Crystal, Symmetry, expt., Method, Shear modulus G [GPa], E-modulus [GPa]
Ca8As5Br, "I-4, no. 82", -, r2SCAN+rVV10, 30, 73
Ca2NCl, R-3m, -, r2SCAN+rVV10, 46, 112
Cs2Se, Pnma, -, r2SCAN, 5, 14
aluminum titanium nitride (AlTiN2), "R-3m, no. 166", "Ti0.5Al0.5N (alloy): Young's modulus = 450 GPa (film, sputtered coating, approximate value, residual stress -1.5 GPa)", r2SCAN, 209, 502
Ga3SiCN3, "Pmn21, no. 31", -, r2SCAN, 133, 328
TlSbTe2, R-3m, -, r2SCAN, 20, 50
strontium iron oxide (Sr3Fe2O5), "Immm, no. 71", -, r2SCAN, 61, 154
C17H17O2N, "P-1, no. 2", -, r2SCAN+D4, 3, 8
Zr5Ru19P12, P-62m, -, PBEsol, 99, 264
Te4O9, R-3, -, r2SCAN, 25, 63
dipotassium disulfide, "P-62m, no. 189", -, r2SCAN+rVV10, 11, 28
MnRuAs4, P2/m, -, r2SCAN, 81, 191